Formula	Symmetry	System	Functional	Remark	Result	experiment
ThSi2-type YSi2	I41/amd	(110) surface, 5.5 Å film	r2SCAN meta-GGA	-	surface energy σ 0.81 J m-2	-
Ta3W4Mo2	P-3m1, #164	(0001) face, 16.5 Å thick layer	HSE06 hybrid DFT	doubtful: it includes the strain energy of another functional's geometry	surface energy σ 3.67 J m-2	-
NiAgAl2	P4/mmm, #123	(110) face, 8.2 Å thick layer	DFT (PBEsol)	-	WF 4.71 eV	-
Pt2Pd4In	C2/m, #12	(110) face, 10.7 Å thick layer	DFT-LDA	doubtful: it includes the strain energy of another functional's geometry	surface energy σ 2.17 J m-2	-
Sc4CN	C2/m	(010) surface, 4.9 Å film	MACE-MPA-0 (machine-learned potential)	-	surface energy σ 1.63 J m-2	-
Ta2WN3	P-6m2	(11-20) surface, 4.4 Å film	r²SCAN+SOC	-	near-Fermi-level density of states (DOS, window half-width ≈ 0.2 eV) 0.768 states/eV per atom	-
Fe5Co	P4/mmm, #123	Cu_Co, substituted fraction x = 1/4	mBEEF	-	near-Fermi-level density of states (DOS, window half-width ≈ 0.4 eV) 0.686 states/eV per atom; spin polarization near the Fermi level -35.35 %; net spin magnetisation per cell 57.24 Bohr magnetons; highest spin moment of any atom 2.753 Bohr magnetons	-
InGa4Al2As7	R3m, #160	neutral V_As (site 3 of 7), cell size N_atoms = 42	rev-vdW-DF2	doubtful	net spin magnetisation per cell 0.375 Bohr magnetons; highest spin moment of any atom 0.022 Bohr magnetons	-
La4Zn2In	R-3m, #166	(0001) face, 8.4 Å thick layer	BEEF-vdW	-	WF 2.65 eV	-
ordered Hf0.5Ti0.5SeTe	P3m1, #156	Bi_Te (site 2 of 4), substituted fraction x = 1/12	r²SCAN+D3(BJ)	-	near-Fermi-level density of states (DOS, window half-width ≈ 0.4 eV) 0.340 states/eV per atom	-
ordered Hf0.5Ti1.5Pt9In	I4mm, #107	-	DFT (PBEsol)	-	near-Fermi-level density of states (DOS, window half-width ≈ 0.4 eV) 0.403 states/eV per atom; formation energy referenced to the P4/mmm phases of Ti2Pt9In and Hf2Pt9In 2.910 meV atom⁻¹	-
CaTi2O4	Cmcm	Fe substituting for Ca, 1 in 6	r2SCAN meta-GGA	doubtful: the cells may be in different spin or electronic states, so their differences needn't come from the stated change	substitutional energy 4.56 eV	-
Cu2SiS3	Fdd2	-	r2SCAN meta-GGA	-	computed electronic band gap 1.32 eV	Cu2SiS3 (phase not stated): band gap = 2.56 eV
ordered PbSnS1.5Se0.5	Pm, #6	Ge_Sn (next to 4 S and 2 Se), substituted fraction x = 1/8	DFT (PBEsol)	-	lattice parameter a 7.180 Å; cell parameter along the b axis 4.127 Å; length of lattice vector c 7.193 Å; average distance from the dopant site to its 6 nearest neighbors 2.820 Å; volumetric strain based on volume per atom -0.843 %	-
W2VReS8	Pmm2, #25	As_S (site 4 of 4), substituted fraction x = 1/16	HSE06+D3(BJ)	doubtful: it includes the strain energy of another functional's geometry	substitutional energy 2.11 eV	-
BaZnCl4	Pbcn, #60	(001) face, 6.8 Å thick layer	HSE06 hybrid DFT	-	E_vac − E_VBM 8.79 eV	-